DFT results

r2SCAN + T-matrix and Boltzmann transport predicts that a Pb dopant on a C site in zinc-blende SiC (defect charge +3, spin moment 3 μB, concentration 1·10²⁰ cm⁻³, RTA solution at T = 300 K, neglecting scattering by free electrons and holes) (remark: this method missed its lab check on dopants that give free carriers; the defect's scattering is probably a little low; leaves out scattering by the defect's spin or reorientation) has a frequency up to which the spectral thermal conductivity integrates to 50% of κ_lat of 5.4 THz and a phonon mean-free-path threshold below which 50% of heat conduction occurs of 160 nm.

HSE06 (partly with r2SCAN force constants) + T-matrix and Boltzmann transport gives the Si interstitial in BN in F-43m (charge state +2, free-carrier scattering neglected, defect concentration 1 × 10²⁰ cm⁻³, T = 300 K, RTA) (remark: the same calculation in r2SCAN missed its lab check on dopants that give free carriers; the defect's scattering is probably a little low; from a small supercell, whose images affect the defect strongly) a frequency up to which the spectral thermal conductivity integrates to 50% of κ_lat of 9.9 THz and a phonon mean-free-path threshold below which 50% of heat conduction occurs of 71 nm.

r2SCAN + T-matrix and Boltzmann transport gives a Fe dopant on an Al site in zinc-blende AlP (neutral defect with 5 unpaired electrons, concentration 1 × 10²⁰ cm⁻³, T = 300 K, RTA) (remark: this method missed its lab check; leaves out scattering by the defect's spin or reorientation) a frequency up to which the spectral thermal conductivity integrates to 50% of κ_lat of 2.4 THz and a phonon mean-free-path threshold below which 50% of heat conduction occurs of 240 nm.

PBEsol (partly with r2SCAN force constants) + T-matrix and Boltzmann transport predicts that a vacancy on Te's site in ZnTe (charge state +2, free-carrier scattering neglected, defect concentration 1 × 10²⁰ cm⁻³, T = 300 K, RTA) (remark: the same calculation in r2SCAN missed its lab check on dopants that give free carriers; the defect's scattering is probably a little low; a lower structure may have been missed; this charge state may not be the stable one) has a frequency up to which the spectral thermal conductivity integrates to 50% of κ_lat of 0.81 THz and a phonon mean-free-path threshold below which 50% of heat conduction occurs of 150 nm.

r2SCAN + T-matrix and Boltzmann transport gives a H dopant on an O site in monoclinic ZrO2 (O_3c site, defect charge -1, N_def = 1×10²⁰ cm⁻³, scattering by carriers omitted, BTE-RTA, 300 K) (remark: this method missed its lab check on dopants that give free carriers; the defect's scattering is probably a little low; the change in the bonds probably reaches beyond the atoms calculated; the host's anharmonic force constants fit less well than usual; sensitive to a small gap between the defect's levels) a frequency up to which the spectral thermal conductivity integrates to 50% of κ_lat of 2.7 THz and a phonon mean-free-path threshold below which 50% of heat conduction occurs of 24 nm.

PBEsol (partly with r2SCAN force constants) + T-matrix and Boltzmann transport predicts that substitutional K in Si (neutral, off-center K, 1 unpaired electron, defect concentration 1×10²⁰ cm⁻³, 300 K, RTA) (remark: the same calculation in r2SCAN missed its lab check; leaves out scattering by the defect's spin or reorientation; from a small supercell, whose images affect the defect strongly; rough, as an atom is too loosely held to be harmonic; rough, as it relaxed to another structure than r2SCAN's; that move may be an artifact of one k-point; sensitive to a small gap between the defect's levels) has a frequency up to which the spectral thermal conductivity integrates to 50% of κ_lat of 1.0 THz and a phonon mean-free-path threshold below which 50% of heat conduction occurs of 1200 nm.

HSE06 (partly with r2SCAN force constants) + T-matrix and Boltzmann transport gives the F interstitial in alpha-Ga2O3 in R-3c (charge state -1, free-carrier scattering neglected, defect concentration 1 × 10²⁰ cm⁻³, T = 300 K, RTA) (remark: the same calculation in r2SCAN missed its lab check on dopants that give free carriers; the defect's scattering is probably a little low) a frequency up to which the spectral thermal conductivity integrates to 50% of κ_lat of 2.5 THz and a phonon mean-free-path threshold below which 50% of heat conduction occurs of 60 nm.